{"formula": "near-interface Ge dangling bond (back bonds: 2 Ge, 1 O) in GeO₂ on Ge(001)", "case": "0.9 Å into the Ge from interface 1, total charge 0, reaction: Ge-H + H′2 → Ge-H′ + HH′", "xc": "DFT-r2SCAN", "remark": "one path at one site in one model; an end point may not be fully relaxed; not checked against measurements", "initial-state energy relative to the isolated neutral passivated site and gas-phase H₂ [eV]": 0.36}
{"formula": "near-interface N dangling bond back-bonded to two Si for Si₂N₂O on Si(001)", "case": "4.6 Å into the amorphous Si2N2O from interface 1, total charge 0, reaction: N-H + H′2 → N-H′ + HH′", "xc": "RPBE", "remark": "one path at one site in one model; not checked against measurements", "initial-state energy relative to the isolated neutral passivated site and gas-phase H₂ [eV]": 0.88, "final-state energy EFS measured from the neutral passivated site and gas-phase H₂ at infinite separation [eV]": 0.88}
{"formula": "a Ga dangling bond (backed by three N) near the interface of Si3N4 on the polar faces of GaN", "case": "0.6 Å into the GaN from interface 1, the Ga face, (0001), of GaN against Si3N4, total charge 0, reaction: Ga-H + H′2 → Ga-H′ + HH′", "xc": "DFT-r2SCAN", "remark": "one path at one site in one model; the H2 is bound to the site; not checked against measurements", "initial-state energy relative to the isolated neutral passivated site and gas-phase H₂ [eV]": 0.82, "transition-state energy relative to the isolated neutral passivated site and gas-phase H₂ [eV]": 1.53}
{"formula": "an N dangling bond (backed by two Ga and one Al) near the interface of Si3N4 on the polar faces of Al0.25Ga0.75N", "case": "1.0 Å into the Al0.25Ga0.75N from interface 2, the N face, (000-1), of Al0.25Ga0.75N against Si3N4, total charge 0, reaction: N-H + H′2 → N-H′ + HH′", "xc": "RPBE", "remark": "one path at one site in one model; an end point may not be fully relaxed; not checked against measurements", "initial-state energy relative to the isolated neutral passivated site and gas-phase H₂ [eV]": 1.22}